crystal; symmetry; case; theory; remark; result
cobalt monosilicide; P2_13, cubic; freestanding 1.75 nm (100) film, from projections on atom-centered spheres, film 32 atomic layers thick, both surfaces ending in Co/Si and cut 0.87 Å above the next Co/Si layer, ordered adsorption of 5.2 H atoms per nm² on the upper one, current flow at 300 K along the in-plane <100> direction that conducts better; r2SCAN meta-GGA; "magnetic here, unlike the bulk, perhaps spuriously; functionals differ widely on its moments"; "fraction of the ballistic conductance carried by layer 30 from the top (Si) 1.4 %; fraction of the ballistic conductance carried by layer 31 from the top (Si) 1.3 %; fraction of the ballistic conductance carried by layer 32 from the top (Co) 6.5 %"
platinum dialuminide; Fm-3m, cubic; freestanding [100]-oriented nanowire, 1.15 nm in diameter,, wire stoichiometry Al24Pt12, 36-atom 1D unit cell, axial current, 300 K, resolved by projection on spheres around the atoms; r2SCAN meta-GGA; partly reconstructed from the ideal cut; G_undercoordinated/G_total (ballistic) 67.0 %
niobium phosphide; I4_1md, tetragonal; freestanding 1.75 nm (112) film, 16 atomic planes, asymmetric terminations, upper face ending in Nb, 300 K, conduction in the [1-10] direction, site-projected within atomic spheres; r2SCAN meta-GGA; "magnetic here, unlike the bulk, perhaps spuriously; functionals differ widely on its moments"; "fraction of the ballistic conductance carried by layer 13 from the top (Nb) 7.3 %; fraction of the ballistic conductance carried by layer 14 from the top (P) 0.5 %; fraction of the ballistic conductance carried by layer 15 from the top (Nb) 23.0 %; fraction of the ballistic conductance carried by layer 16 from the top (P) 1.3 %"
copper dialuminide; I4/mcm, tetragonal; freestanding 1.12 nm (101) film, 18 atomic planes, both surfaces ending in Al 0.34 Å above the adjacent Cu plane as cut, ordered O overlayer adsorbed on the upper surface at 4.3 atoms nm⁻², current in the [1-1-1] direction at 300 K, from atomic-sphere projections; r2SCAN meta-GGA; -; "fraction of the ballistic conductance carried by layer 12 from the top (Al) 3.9 %; fraction of the ballistic conductance carried by layer 13 from the top (Al) 3.6 %; fraction of the ballistic conductance carried by layer 14 from the top (Cu) 8.9 %; fraction of the ballistic conductance carried by layer 15 from the top (Al) 3.1 %; fraction of the ballistic conductance carried by layer 16 from the top (Al) 3.6 %; fraction of the ballistic conductance carried by layer 17 from the top (Cu) 8.8 %"
Pd2Al3 intermetallic; P-3m1, trigonal; freestanding 1.9 nm (10-10) film, conduction along [1-210] at 300 K, decomposed by atomic-sphere projection, 16 layers of atoms, each face ending in aluminum; r2SCAN meta-GGA; -; "fraction of the ballistic conductance carried by layer 1 from the top (Al) 1.7 %; relative contribution of atomic layer 2 from the top (aluminum and palladium) to the ballistic conductance 7.7 %; relative contribution of atomic layer 3 from the top (aluminum and palladium) to the ballistic conductance 8.8 %; fraction of the ballistic conductance carried by layer 4 from the top (Al) 1.2 %; relative contribution of atomic layer 5 from the top (aluminum and palladium) to the ballistic conductance 10.0 %; relative contribution of atomic layer 6 from the top (aluminum and palladium) to the ballistic conductance 10.1 %"
OsAl intermetallic; Pm-3m, cubic; freestanding [110]-oriented nanowire, 0.99 nm in diameter,, wire stoichiometry Al12Os12, 24-atom 1D unit cell, axial current, 300 K, resolved by projection on spheres around the atoms; r2SCAN meta-GGA; "partly reconstructed from the ideal cut; very sensitive to the Fermi level"; G_undercoordinated/G_total (ballistic) 92.0 %
cobalt; P6_3/mmc, hexagonal; freestanding [10-10]-oriented nanowire, 1.19 nm in diameter,, 46 atoms/cell, 300 K, I ∥ wire axis, site-projected within atomic spheres; GGA-PBEsol; a lower magnetic state may have been missed; G_undercoordinated/G_total (ballistic) 62.0 %